Computed values

* YAl₃N₄ in No. 8, As incorporated on the N sublattice, alloy with ordered site occupancy, 2a crystallographic site with 4 adjacent aluminum atoms, 2.02 Å away on average: DD-RSH-CAM d_min(As–Al), q = 0 2.43 angstrom, off-centre displacement of the As atom at charge 0 0.18 angstrom